DFT results

1. Rh_Pd substitutional defect in amorphous Pd80Si20, mean value over the sites sampled: PBEsol on r²SCAN geometries (remark: not checked against measurements; a learned potential made the glass; some hops end in hardly any well; other atoms move most in some hops; some hops don't start from their lowest state; sites were chosen for an easy hop of the host's atom) vacancy-mediated migration barrier into an adjacent Pd vacancy 0.19 eV
2. W_Pd substitutional defect in amorphous Pd78Cu6Si16, mean value over the sites sampled: RPBE on r²SCAN geometries (remark: not checked against measurements; a learned potential made the glass; sites were chosen for an easy hop of the host's atom) vacancy-mediated migration barrier into an adjacent Pd vacancy 0.47 eV
3. Pt_Pd substitutional defect in amorphous Pd78Cu6Si16, mean value over the sites sampled: PBEsol on r²SCAN geometries (remark: not checked against measurements; a learned potential made the glass; some hops end in hardly any well; sites were chosen for an easy hop of the host's atom) vacancy-mediated migration barrier into an adjacent Pd vacancy 0.48 eV
4. Al_Pd substitutional defect in amorphous Pd80Si20, mean value over the sites sampled: PBEsol on r²SCAN geometries (remark: not checked against measurements; a learned potential made the glass; some hops end in hardly any well; sites were chosen for an easy hop of the host's atom) vacancy-mediated migration barrier into an adjacent Pd vacancy 0.19 eV